DFT results

| Crystal | Case | Method | Remark | Result |
|---|---|---|---|---|
| amorphous SiO2 film surface with an areal OH density of 4.1/nm² | tricarbonyl(2,3-dimethylbutadiene)ruthenium adsorbed on a full inhibitor layer of bis(dimethylamino)dimethylsilane (bound by SiMe2(NMe2)2 + H* → SiC4H12N* + C2H7N; 2.1 per nm²), 1.45 nm² cell, gas at 10 Pa | transition-state theory on optB88-vdW//r2SCAN+rVV10 | not checked against measurements; one patch of a glass that a learned potential made; the slab has a lower form; with estimated vibrations | log10 of the equilibrium fractional coverage by the intact molecule, ignoring reactions (250 °C) -5.6 |
| HfO2(-111) (monoclinic, fluorinated surface, 18.3 F/nm²) | etch step *HfF4 + *O + HF(g) + H2O(g) → *HfF4-F + *O-H + H2O(g) (HF splitting its H-F bond over HfF4 and O, with H2O as the proton's relay), at a site where one Hf atom starts bonded to O at 1.96, O at 1.98, O at 2.22, F at 2.01, F at 2.05, F at 2.14, F at 2.34 Å, 1.31 nm² cell | r2SCAN+rVV10 | other bonds change too; the surface is metastable, as it has a lower form | zero-point correction to the reaction energy (from the separated reactants to the separated products) 0.11 eV |
| gas-phase reaction Pb(OEt)4 → Pb(OEt)3 + OEt | - | a collision-limit estimate on PBE0-D3(BJ) | not checked against measurements | log10 of an upper bound on the high-pressure rate constant in s⁻¹ (200 °C) 3.1; log10 of an upper bound on the high-pressure rate constant in s⁻¹ (300 °C) 6.2; log10 of an upper bound on the high-pressure rate constant in s⁻¹ (400 °C) 8.4 |
| In-Ga-Zn oxide (amorphous, 2:1:1 metal atomic ratio) | O atom (neighbours Zn at 2.05 Å (which has 4 O), In at 2.15 Å (6 O), In at 2.17 Å (6 O), In at 2.20 Å (3 O); 3.39 Å from the defect) at an O vacancy (charge 0; the missing O was bonded to 1 In and 2 Ga; nearest metals In at 1.5 Å, Ga at 1.7 Å, Ga at 2.8 Å, Zn at 3.2 Å and Zn at 3.3 Å) | LAK on r2SCAN geometries | such values missed their lab check; a learned potential made the glass | quadrupole coupling C_Q of ¹⁷O 2.58 MHz; field-gradient asymmetry η 0.72 |
| oxygen vacancy (V_O) in amorphous indium zinc oxide with In:Zn = 5:1 | mean over samples | HSE06 + transition-state theory with r2SCAN prefactors | a learned potential made the glass; not checked against measurements | log10 of the defect's diffusivity in cm²/s (at 100 °C, Fermi level at the conduction band minimum, with trapping at charge 0) -17.1; log10 of the defect's diffusivity in cm²/s (at 200 °C, Fermi level at the conduction band minimum, with trapping at charge 0) -13.8; log10 of the defect's diffusivity in cm²/s (at 300 °C, Fermi level at the conduction band minimum, with trapping at charge 0) -11.6; log10 of the defect's diffusivity in cm²/s (at 400 °C, Fermi level at the conduction band minimum, with trapping at charge 0) -10.2 |
| low-density non-crystalline InGaZnO4 (mass density 5.24 g/cm³) | In atom (with a share of the trapped electrons; neighbours O at 2.08, 2.21 and 2.25 Å; nearest metal Zn at 2.66 Å; 2.96 Å from the defect) at interstitial H (charge -1; as a hydroxyl; nearest metals Ga at 2.5 Å, In at 2.6 Å, In at 2.9 Å, Ga at 2.9 Å and In at 3.0 Å) | HSE06 on r2SCAN geometries | such values missed their lab check, which had only other elements; a learned potential made the glass; metals trap two of the electrons, and in HSE06 such forms are almost never as stable as charge +1; includes a lasting rearrangement of the glass | quadrupole coupling C_Q of ¹¹⁵In -457 MHz; field-gradient asymmetry η 0.24 |
| a-Si2N2O with NH2, OH and NH surface densities of 1.7, 3.4 and 3.4 nm⁻² | reaction O-[C3H9Si]* + MoCl5 → O-MoCl4* + [C3H9Si]Cl at a full inhibitor layer of (dimethylamino)trimethylsilane (bound by SiMe3(NMe2) + H* → SiC3H9* + C2H7N; 2.5 per nm²), 1.18 nm² cell, gas at 10 Pa | transition-state theory on HSE06-D3(BJ)//r2SCAN+rVV10 | not checked against measurements; from a constrained structure, not a true saddle; its edge-sharing tetrahedra may be unusually reactive; its electronic state is in doubt; one patch of a glass that a learned potential made; the slab has a lower form; with estimated vibrations | log10 of the rate constant of the reaction from the adsorbed state in s⁻¹ (400 °C) -3.5 |
| β-silicon nitride | H_i-C_N, charge 0, on the N site with 3 Si at 1.73 to 1.74 Å | r2SCAN | such values missed their lab check | initial-state N 1s binding-energy shift from the perfect crystal (mean over 2 atoms 2.6 Å from the defect's centre) -0.09 eV; initial-state N 1s binding-energy shift from the perfect crystal (mean over 2 atoms 2.7 Å from the defect's centre) -0.09 eV; initial-state N 1s binding-energy shift from the perfect crystal (mean over 2 atoms 3.0 Å from the defect's centre) -0.05 eV; initial-state N 1s binding-energy shift from the perfect crystal (mean over 3 atoms 3.3 Å from the defect's centre) 0.02 eV; initial-state N 1s binding-energy shift from the perfect crystal (one atom 3.5 Å from the defect's centre) 0.08 eV; initial-state N 1s binding-energy shift from the perfect crystal (mean over 2 atoms 3.9 Å from the defect's centre) 0.09 eV |
| the gas-phase reaction Sn(NEt2)4 + HF → SnF(NEt2)3 + HNEt2 | - | transition-state theory on r2SCAN-D4//PBE0-D3(BJ) | not checked against measurements; the reactants first form a complex; the barrier from the reactants' complex may be much higher; at the collision or kT/h limit | log10 of the rate per molecule in s⁻¹ under 100 Pa of the co-reactant (300 °C) 6.9 |
| hydroxylated m-ZrO2(-111) with 4.5 bridging OH/nm² | reaction MoCl5 → MoCl4* + Cl* at a full inhibitor layer of bis(dimethylamino)dimethylsilane (bound by SiMe2(NMe2)2 + H* → SiC4H12N* + C2H7N; 2.3 per nm²), less one molecule per cell,, 1.33 nm² cell | rev-vdW-DF2//r2SCAN+rVV10 | not checked against measurements; from a constrained structure, not a true saddle | transition-state energy (relative to the separated reactants) -2.30 eV; activation barrier (from the adsorbed state) 0.78 eV; shift of the transition-state energy by the inhibitor (inhibited less uninhibited surface, each at its best site) 0.18 eV |
| a 4-atom Mo cluster on Si(111), with one CH3 on each top Si atom | - | r2SCAN+rVV10 | this method missed its lab check; reactions weren't searched for, so a lower one may exist | energy of a form that breaks surface bonds, relative to the lowest intact form -2.01 eV |
| B-F bond rupture in [B(OH)F2-F]⁻ by H3O⁺ attack (aqueous acid hydrolysis) | 3 further explicit waters, etchant at 1 mol/L, dissociative path | r2SCAN-D4/SMD//B3LYP-D4 | this method missed its lab check; the change with temperature is unreliable; rough, as its top isn't a saddle | log10 of the Eyring rate per bond in s⁻¹ (80 °C, 1 mol/L of etchant) 1.7; log10 of the Eyring rate per bond in s⁻¹ (160 °C, 1 mol/L of etchant) 2.2 |